Calculated properties

With HSE06 ΔSCF on r2SCAN+rVV10 geometries, we obtain for a C atom (bonded to 3 H and O) of intact adsorbed SiMe3(OMe) on dehydrated amorphous SiO₂ with strained, exposed Si sites and 1.4 free OH/nm² (coverage 0.69 × 10¹⁴ cm⁻²) (remark: its lab check passed, but had no case like this; one small patch, and a learned potential made the glass; the surface is metastable, as it has a lower form) a C 1s BE (vs. E_vac of the adsorbate-free surface, one-point calibration to experiment) of 293.26 eV.